DFT results

Cs2AgYCl6 (Fm-3m), +4.5% uniaxial strain parallel to [001] by HSE06@PBE -> calculated band gap 5.21 eV
LiVF5 (C2/c), treated as non-magnetic by DFT-PBEsol -> calculated band gap 0.00 eV
Al3GaAs4 (P-43m), -0.75% isotropic strain within the (111) plane by GW (G0W0 from PBEsol) -> calculated band gap 1.79 eV; vs experiment: unstrained Ga0.25Al0.75As (alloy, F-43m): band gap 2.0 eV (300 K, indirect, Schottky barrier photoresponse)
BaSc2Si2O8 (P-3c1) by DFT-PBE -> calculated band gap 4.55 eV